PBEsol gives a (001)-oriented tellurium surface (space group Pm-3m) (t_film = 9.7 Å) (remark: doubtful) a vacuum work function of 4.4 eV. Measurements on Te (P3121) find a work function of 4.7 eV (contact potential). PBEsol+U predicts that PrSF (space group P4/nmm) has a magnetization M of 0.7 μB/atom. HSE06 gives a (010)-oriented NiMnLa2O6 surface (space group P21/c) (t_film = 10.8 Å) a magnetization M of 0.5 μB/atom. r²SCAN predicts that the neutral v_Co defect (site 3 of 3) in Co4WTi (space group P-6m2) (36 atoms per supercell) has an electronic DOS in a window of about ±0.4 eV centered on the Fermi energy of 1.174 states/eV per atom, a spin polarization ratio near the Fermi energy of -19.35 %, a net spin magnetic moment per cell of 32.26 Bohr magnetons and a max. atomic spin moment ms of 1.612 Bohr magnetons.